Simulation summary

rhombohedral In5AlAs6 [R3, no. 146] / r²SCAN+rVV10 / calculated largest gap near E_F 0.542 eV / calculated highest occupied to lowest unoccupied eigenvalue gap 0.542 eV
cubic Zn5Pb3Si4 [P-43m, no. 215] / TM / calculated band gap 0.00 eV
PtAu2Zn [P4/mmm] / LDA / DOS within ~0.4 eV of E_F 0.192 states/eV per atom
(11-20) rhombohedral Ni2AuSn4 surface [R-3m, no. 166], slab thickness = 6.3 Å / HSE06 / work function Φ 4.37 eV
(110) tetragonal Y4AgIn surface [P4/mmm, no. 123], slab thickness = 7.5 Å / HSE06 / DOS within ~0.2 eV of E_F 0.721 states/eV per atom
rhombohedral CoPd [R-3m, no. 166] / HSE12s (remark: doubtful: the cells may be in different spin or electronic states, so their differences needn't come from the stated change) / DOS within ~0.2 eV of E_F 0.378 states/eV per atom / spin polarization near the Fermi level -39.61 % / largest local spin magnetic moment μ_spin 2.482 Bohr magnetons; vs observed: CoPd (phase not stated): ordered moment = 2 μB (for Co, neutron diffraction)
trigonal IrAl2 [P31m, no. 157], tin substituting for aluminum (13-fold site), substitution level 1/36 / r2SCAN / lattice constant a 7.124 Å / length of lattice vector c 2.983 Å / mean distance between the dopant and its 13 nearest neighbours 2.855 Å / change in average atomic volume 0.921 %
AgSbTe2 [P-3m1] / TM / DOS within ~0.4 eV of E_F 0.498 states/eV per atom
monoclinic LiH2N [C2/c, no. 15], sheet, thickness of 3 layers / MVS / E_vac − E_CBM 1.01 eV
rutile vanadium(IV) oxide, yttrium substituting for vanadium, substitution level 1/8 / PBEsol / DOS within ~0.4 eV of E_F 0.461 states/eV per atom / spin polarization near the Fermi level 70.23 % / total spin magnetic moment of the cell 6 Bohr magnetons / largest local spin magnetic moment μ_spin 0.829 Bohr magnetons
monoclinic Ti3CuAl2 [P2/m, no. 10], manganese substituting for copper, substitution level 1/4 / HSE06 / DOS within ~0.4 eV of E_F 0.604 states/eV per atom
ZrIr2Zn [Fm-3m], (110) surface, 8.9 Å film / r²SCAN+SOC / γ_surf 2.07 J/m^2